{"compound": "Ti2CN", "space_group": "#44", "method": "PET-OMat-S (machine-learned potential)", "ΔEf [eV atom⁻¹]": -0.82}